DFT results

Compound & Space group & System & measured & Functional & Remark & Result \\
\hline
GeBiSb3Te7 & P3m1 & neutral tellurium vacancy defect (site 3 of 7), 36-atom cell, from the pure elements & - & LDA & doubtful: it includes the strain energy of another functional's geometry & formation energy 1.96 eV \\
NbTiN2 & P-3m1 & (10-10)-oriented surface, 7.6 Å film & - & AM05 & - & electron work function 3.61 eV \\
PtSTe & P3m1 & antimony on the sulfur site, 11.1% Sb & - & PBE+D3(BJ) & - & cell parameter a 3.856 Å; length of lattice vector c 4.820 Å; average distance from the impurity site to the 3 nearest atoms 2.630 Å; atomic volume change ΔΩ/Ω_0 2.917 % \\
Mo3Se2S4 & P1 & - & - & LDA & doubtful & electron band mass 0.95 m₀ \\
hafnium oxide & Pca21 & (100)-oriented surface, 7.9 Å film & - & r²SCAN & - & ionization energy 7.41 eV \\
Sn2CGe & P3m1 & (11-20)-oriented surface, 7.9 Å film & - & LDA & - & E_surf 0.60 J/m^2 \\
CsPbBrCl2 perovskite & P4/mmm & - & - & LDA & doubtful: the cell and its end members may not have kept one structure & E_mix (ref. CsPbBr3 and CsPbCl3, both Pm-3m) 1.582 meV/atom \\
fluorite-type nickel disilicide & - & (111)-oriented surface, 15.6 Å film & - & PBEsol & - & average distance from each atom to its closest neighbor 2.321 Å; slab thickness between the outermost nuclei 13.84 Å; minimum atomic pair distance r_min 2.299 Å \\
Bi4PO4Cl & C2/m & - & - & PBE & - & reciprocal of the direction-averaged inverse hole effective mass 0.563 m₀ \\
Ge2Sn3SiN8 & Pm & Al substituting for Sn (site 2 of 3), 1 in 6 & - & revPBE & doubtful: the moment doesn't fit the electron count, so bands are partly filled on this k-mesh & calculated maximum gap around the Fermi energy 1.347 eV; calculated gap between the highest occupied and lowest unoccupied levels 0.000 eV \\
HfSiC2 & R3m & (11-20) surface, 6.6 Å film & - & GLLB-SC & - & calculated E_g^dir 2.090 eV \\
HfTlAlBi2 & P-4m2 & Ge substituting for Bi, 1 in 10 & - & PBEsol & - & cell parameter a 4.141 Å; length of lattice vector c 8.847 Å; average distance from the impurity site to the 6 nearest atoms 2.731 Å; atomic volume change ΔΩ/Ω_0 -1.999 % \\
indium nitride & F-43m & (110)-oriented surface, 7.1 Å film & bulk InN (zincblende, F-43m): band gap = 0.61 eV (direct) & HSE06 & - & calculated E_g^dir 1.336 eV \\
Ga2AlP2As & Cm & (010)-oriented surface, 7.8 Å film & - & r²SCAN & - & electron affinity (EA) 4.17 eV \\
SnSi2 & Imma & (110) surface, 7.7 Å film, hydrogen-capped & - & rev-vdW-DF2 & doubtful: it includes the strain energy of another functional's geometry & γ (relative to bulk and molecular H2) 0.223 J/m^2 \\
TaNbAl6 & C2/m & (010)-oriented surface, 9.6 Å film & - & PBE & - & E_surf 1.98 J/m^2 \\